DFT results

| Formula | Case | Method | Remark | Result |
|---|---|---|---|---|
| In-Ga-Zn oxide (amorphous, 4:2:3 metal atomic ratio) | In atom (neighbours O at 2.06, 2.06, 2.12, 2.19 and 2.22 Å; nearest metal Zn at 3.00 Å; 2.7 Å from the defect) at interstitial H (charge +1; as a hydroxyl; nearest metals In at 2.6 Å, In at 2.7 Å, Zn at 2.9 Å, In at 3.2 Å and In at 3.3 Å) | r2SCAN meta-GGA | such values missed their lab check, which had only other elements; a learned potential made the glass | quadrupole coupling C_Q of ¹¹⁵In 117 MHz; field-gradient asymmetry η 0.44 |
| In-Ga-Zn oxide (amorphous, 4:1:1 metal atomic ratio) | In atom (bonded to 5 O at 2.03 to 2.18 Å), pristine, quenched model 4 | r²SCAN with semicore states | such values missed their lab check, which had only other elements; a learned potential made the glass | quadrupole coupling C_Q of ¹¹⁵In 206 MHz |
| In-Ga-Zn oxide (amorphous, 5:1:6 metal atomic ratio) | In atom (bonded to 6 O at 2.13 to 2.27 Å) (the lower in coupling of 2 such), pristine, quenched model 1 | r2SCAN meta-GGA | such values missed their lab check, which had only other elements; a learned potential made the glass | quadrupole coupling C_Q of ¹¹⁵In -93 MHz; field-gradient asymmetry η 0.35 |
| amorphous phase of InGaZnO₄ (3 K/ps quench) | In atom (with a share of the trapped electrons; neighbours O at 2.27, 2.30, 2.35, 2.44 and 2.51 Å; H at 2.03 Å; nearest metal Ga at 2.73 Å; 1.74 Å from the defect) at an O vacancy holding one H (charge -1; as H on metal; the missing O was bonded to 2 In and 1 Ga; nearest metals Ga at 1.7 Å, In at 1.8 Å, In at 2.2 Å, Ga at 3.3 Å and Zn at 3.5 Å) | HSE06 on r²SCAN geometries | such values missed their lab check, which had only other elements; a learned potential made the glass; it may ionize in a larger cell; metals trap two of the electrons, and in HSE06 such forms are almost never as stable as charge +1 | quadrupole coupling C_Q of ¹¹⁵In -259 MHz; field-gradient asymmetry η 0.82 |
| amorphous In-Ga oxide (In:Ga = 2:1) | In atom (bonded to 6 O; 2.59 Å from the defect) at interstitial H (charge -1; as a hydroxyl; nearest metals In at 2.5 Å, Ga at 2.5 Å, In at 2.6 Å, In at 2.6 Å and In at 2.9 Å) | HSE06 on r²SCAN geometries | such values missed their lab check, which had only other elements; a learned potential made the glass; it may ionize in a larger cell; metals trap two of the electrons, and in HSE06 such forms are almost never as stable as charge +1; includes a lasting rearrangement of the glass | quadrupole coupling C_Q of ¹¹⁵In -123 MHz |
| In-Ga-Zn oxide (amorphous, 1:4:1 metal atomic ratio) | In atom (bonded to 5 O; 3.18 Å from the defect) at interstitial H (charge +1; as a hydroxyl; nearest metals In at 2.5 Å, In at 2.7 Å, Ga at 3.0 Å, In at 3.2 Å and In at 3.3 Å) | HSE06 on r²SCAN geometries | such values missed their lab check, which had only other elements; a learned potential made the glass | quadrupole coupling C_Q of ¹¹⁵In -202 MHz |
| In-Zn-O in the amorphous phase (In:Zn at. ratio 1:1) | In atom (bonded to 5 O; 3.75 Å from the defect) at an O vacancy (charge +2; the missing O was bonded to 2 In and 2 Zn; nearest metals Zn at 2.1 Å, In at 2.3 Å, In at 2.5 Å, Zn at 3.0 Å and Zn at 3.1 Å) | LAK on r²SCAN geometries | such values missed their lab check, which had only other elements; a learned potential made the glass | quadrupole coupling C_Q of ¹¹⁵In -99 MHz |
| amorphous In-Zn oxide (In:Zn = 1:2) | In atom (bonded to 5 O; 2.62 Å from the defect) at an O vacancy (charge +2; the missing O was bonded to 3 In and 2 Zn; nearest metals Zn at 2.2 Å, In at 2.4 Å, In at 2.4 Å, Zn at 2.4 Å and In at 2.6 Å) | LAK on r²SCAN geometries | such values missed their lab check, which had only other elements; a learned potential made the glass | quadrupole coupling C_Q of ¹¹⁵In 212 MHz |
| amorphous In2O3 | In atom (bonded to 5 O; 3.44 Å from the defect) at interstitial H (charge +1; as a hydroxyl; nearest metals In at 2.5 Å, In at 2.6 Å, In at 2.9 Å, In at 3.1 Å and In at 3.3 Å) | HSE06 on r²SCAN geometries | such values missed their lab check, which had only other elements; a learned potential made the glass; the structure isn't a minimum in HSE06 | quadrupole coupling C_Q of ¹¹⁵In 169 MHz |
| amorphous In-Ga-Zn oxide (In:Ga:Zn = 3:2:1) | In atom (bonded to 6 O at 2.05 to 2.27 Å), defect-free, quenched sample 1 | r2SCAN meta-GGA | such values missed their lab check, which had only other elements; a learned potential made the glass | quadrupole coupling C_Q of ¹¹⁵In 205 MHz; field-gradient asymmetry η 0.47 |
| amorphous In-Ga-Zn oxide (In:Ga:Zn = 3:1:2) | In atom (bonded to 6 O; 3.97 Å from the defect) at an O vacancy holding one H (charge -1; as H on metal; the missing O was bonded to 3 In and 1 Zn; nearest metals In at 1.7 Å, In at 2.1 Å, In at 2.5 Å, In at 2.7 Å and Zn at 3.7 Å) | LAK on r²SCAN geometries | such values missed their lab check, which had only other elements; a learned potential made the glass; it may ionize in a larger cell; metals trap two of the electrons, and in HSE06 such forms are almost never as stable as charge +1 | quadrupole coupling C_Q of ¹¹⁵In -263 MHz |
| In-Ga-Zn oxide (amorphous, 2:1:1 metal atomic ratio) | In atom (bonded to 5 O; 2.70 Å from the defect) at an O vacancy (charge +2; the missing O was bonded to 2 In and 2 Zn; nearest metals Zn at 1.8 Å, Zn at 2.1 Å, In at 2.3 Å, In at 2.7 Å and Ga at 3.3 Å) | HSE06 on r²SCAN geometries | such values missed their lab check, which had only other elements; a learned potential made the glass; includes a lasting rearrangement of the glass | quadrupole coupling C_Q of ¹¹⁵In -205 MHz |
| amorphous In-Ga-Zn oxide (In:Ga:Zn = 2:1:2) | In atom (bonded to 5 O at 2.09 to 2.16 Å), defect-free, quenched sample 1 | r²SCAN with semicore states | such values missed their lab check, which had only other elements; a learned potential made the glass; the sign means little, as η is near 1 | quadrupole coupling C_Q of ¹¹⁵In -181 MHz |
| In-Zn-O in the amorphous phase (In:Zn at. ratio 5:1) | In atom (bonded to 5 O and 1 H; to 6 O without the defect; 2.03 Å from the defect) at an O vacancy holding one H (charge +1; as H on metal; the missing O was bonded to 4 In; nearest metals In at 2.0 Å, In at 2.2 Å, In at 2.8 Å, In at 3.0 Å and In at 3.6 Å) | LAK on r²SCAN geometries | such values missed their lab check, which had only other elements; a learned potential made the glass | quadrupole coupling C_Q of ¹¹⁵In 59 MHz |
| In-Ga-Zn oxide (amorphous, 10:1:1 metal atomic ratio) | In atom (bonded to 5 O; to 6 O without the defect; 3.32 Å from the defect) at interstitial H (charge -1; as a hydroxyl; nearest metals In at 2.5 Å, In at 2.8 Å, In at 2.8 Å, Ga at 2.8 Å and Zn at 2.9 Å) | HSE06 on r²SCAN geometries | such values missed their lab check, which had only other elements; a learned potential made the glass; it may ionize in a larger cell; metals trap two of the electrons, and in HSE06 such forms are almost never as stable as charge +1; includes a lasting rearrangement of the glass | quadrupole coupling C_Q of ¹¹⁵In 181 MHz |
| amorphous In-Zn oxide (In:Zn = 1:3) | In atom (with a share of the trapped electrons; neighbours O at 2.20, 2.21, 2.23, 2.26 and 2.39 Å; nearest metal Zn at 2.88 Å; 1.75 Å from the defect) at an O vacancy (charge 0; the missing O was bonded to 2 In and 2 Zn; nearest metals In at 1.7 Å, Zn at 2.3 Å, In at 2.5 Å, Zn at 2.6 Å and Zn at 3.1 Å) | r2SCAN meta-GGA | such values missed their lab check, which had only other elements; a learned potential made the glass; it may ionize in a larger cell; includes a lasting rearrangement of the glass | quadrupole coupling C_Q of ¹¹⁵In 183 MHz; field-gradient asymmetry η 0.67 |